Simulation summary

Crystal & Symmetry & Method & Result \\
\hline
Ni3CoF8 & C222 & r2SCAN+U & mean Ni on-site force constant 227 N/m; mean Co on-site force constant 227 N/m; mean F on-site force constant 123 N/m \\
Zr2Cd & I4/mmm & r²SCAN & mean Zr on-site force constant 112 N/m; mean Cd on-site force constant 70 N/m \\
SrAuIn & Pnma & r²SCAN & mean Sr on-site force constant 59 N/m; mean Au on-site force constant 58 N/m; mean In on-site force constant 74 N/m \\
CaAgBi & P6₃mc & r2SCAN+rVV10 & mean Ca on-site force constant 56 N/m; mean Ag on-site force constant 54 N/m; mean Bi on-site force constant 97 N/m \\
moganite (silica) & - & r²SCAN & mean Si on-site force constant 788 N/m; mean O on-site force constant 418 N/m \\
Co3Sb4O6F6 & R3 & r2SCAN+U & mean Co on-site force constant 196 N/m; mean Sb on-site force constant 307 N/m; mean O on-site force constant 216 N/m; mean F on-site force constant 72 N/m \\
CoGe(BO₃)₂ & R-3 & r2SCAN+U & mean Co on-site force constant 163 N/m; mean Ge on-site force constant 428 N/m; mean B on-site force constant 625 N/m; mean O on-site force constant 371 N/m \\
gillespite-type BaCrSi₄O₁₀ & - & r2SCAN+U & mean Ba on-site force constant 92 N/m; mean Cr on-site force constant 251 N/m; mean Si on-site force constant 774 N/m; mean O on-site force constant 365 N/m \\
Sr₆Mn₅O₁₅ & R32 & r2SCAN+U & mean Sr on-site force constant 103 N/m; mean Mn on-site force constant 423 N/m; mean O on-site force constant 186 N/m \\
La6FeGe2S14 & P3 & r²SCAN & mean La on-site force constant 114 N/m; mean Fe on-site force constant 59 N/m; mean Ge on-site force constant 268 N/m; mean S on-site force constant 113 N/m \\
Cs₂MnSe₂ & Ibam & r2SCAN+rVV10 & mean Cs on-site force constant 29 N/m; mean Mn on-site force constant 99 N/m; mean Se on-site force constant 76 N/m \\
Ta₅B₆ & Cmmm & r²SCAN & mean Ta on-site force constant 347 N/m; mean B on-site force constant 228 N/m \\
HfAu2 & I4/mmm & r²SCAN & mean Hf on-site force constant 144 N/m; mean Au on-site force constant 117 N/m \\
Na₂AgF₄ & P2₁/c & r²SCAN & mean Na on-site force constant 62 N/m; mean Ag on-site force constant 237 N/m; mean F on-site force constant 87 N/m \\
Li₇TaO₆ & R3 & r²SCAN & mean Li on-site force constant 89 N/m; mean Ta on-site force constant 531 N/m; mean O on-site force constant 197 N/m \\
BaCu2F7 & C2/c & r²SCAN & mean Ba on-site force constant 76 N/m; mean Cu on-site force constant 296 N/m; mean F on-site force constant 101 N/m \\
AgTiTeO6 & C2/c & r²SCAN & mean Ag on-site force constant 143 N/m; mean Ti on-site force constant 323 N/m; mean Te on-site force constant 685 N/m; mean O on-site force constant 226 N/m \\
Sr₃Bi₂Se₆ & R-3m & r2SCAN+rVV10 & mean Sr on-site force constant 83 N/m; mean Bi on-site force constant 80 N/m; mean Se on-site force constant 74 N/m \\
Ag₃AsO₄ (silver arsenate) & R3c & r²SCAN & mean Ag on-site force constant 64 N/m; mean As on-site force constant 706 N/m; mean O on-site force constant 218 N/m \\
Ti3Ge & I-4 & r²SCAN & mean Ti on-site force constant 129 N/m; mean Ge on-site force constant 175 N/m \\
MnAlIrO₆ & P-31c & r2SCAN+U & mean Mn on-site force constant 268 N/m; mean Al on-site force constant 279 N/m; mean Ir on-site force constant 697 N/m; mean O on-site force constant 232 N/m \\
Fr₂CaH₄ & I4/mmm & r²SCAN & mean Fr on-site force constant 27 N/m; mean Ca on-site force constant 89 N/m; mean H on-site force constant 30 N/m \\
GaV₂O₅ & C2/c & r2SCAN+U & mean Ga on-site force constant 401 N/m; mean V on-site force constant 297 N/m; mean O on-site force constant 245 N/m \\
C3H4N4 & P-1 & r2SCAN+rVV10 & mean C on-site force constant 823 N/m; mean H on-site force constant 238 N/m; mean N on-site force constant 652 N/m \\